Task: estimate the DFT (PBEsol) result for La₃Zn₂Ge (P4/mmm).
Answer: theoretical band gap 0.00 eV

Q: What does r2SCAN0 give for RbIrS2 (R3m)?
A: The theoretical band gap is 3.31 eV.